| compound | space group | system | functional | average C 1s core-electron binding energy (CEBE) in the core-hole approach [eV] | span of 1s XPS binding energies over all carbon sites [eV] |
|---|---|---|---|---|---|
| Si39C41 | P-4 | element: C | r2SCAN, with a core hole | 281.67 | 3.48 |
| rhombohedral Th₂CAs | R3̄m | element: C | r2SCAN, with a core hole | 281.61 | 0.00 |